Simulation summary

Compound & Symmetry & Case & Method & Dimensionless figure of merit at 600 K, optimized over hole concentration, with the phonon thermal conductivity scaled from 300 K \\
\hline
tin thiohypodiphosphate & P2₁/c, no. 14 & - & derived from AMSET without the carriers' screening of phonons (r2SCAN's bands fitted to HSE06's, with spin-orbit coupling), and from the phonons' Boltzmann equation (r2SCAN+rVV10) & 0.6 \\
Cd4SeS3 & Pmn21 & - & derived from AMSET without the carriers' screening of phonons (r2SCAN's bands fitted to HSE06's, with spin-orbit coupling), and from the phonons' Boltzmann equation (r2SCAN+rVV10) & 0.162 \\
Ga4GeSb2Te & I-4 & temperature: 600, bands: hse06, carriers: holes, doping: 19 & derived from AMSET without the carriers' screening of phonons (r2SCAN's bands fitted to HSE06's, with spin-orbit coupling), and from the phonons' Boltzmann equation (r2SCAN+rVV10) & 0.317 \\
RuSi₂ & Cmce, no. 64 & - & derived from AMSET without the carriers' screening of phonons (r2SCAN's bands fitted to HSE06's, with spin-orbit coupling), and from the phonons' Boltzmann equation (r2SCAN) & 0.050 \\
BaSiP₂ & C2/c, no. 15 & - & derived from AMSET without the carriers' screening of phonons (r2SCAN's bands fitted to HSE06's, with spin-orbit coupling), and from the phonons' Boltzmann equation (r2SCAN) & 0.362 \\
Al₂Te₂Se & Cc, no. 9 & - & derived from AMSET without the carriers' screening of phonons (r2SCAN's bands fitted to HSE06's, with spin-orbit coupling), and from the phonons' Boltzmann equation (r2SCAN+rVV10) & 0.146 \\
Sr3ZnON2 & P4/mmm & - & derived from AMSET without the carriers' screening of phonons (r2SCAN's bands fitted to HSE06's, with spin-orbit coupling), and from the phonons' Boltzmann equation (r2SCAN) & 0.0811 \\
ordered Mg₀.₅Hg₀.₅Se & Pmn2₁, no. 31 & - & derived from AMSET without the carriers' screening of phonons (r2SCAN's bands fitted to HSE06's, with spin-orbit coupling), and from the phonons' Boltzmann equation (r2SCAN+rVV10) & 0.621 \\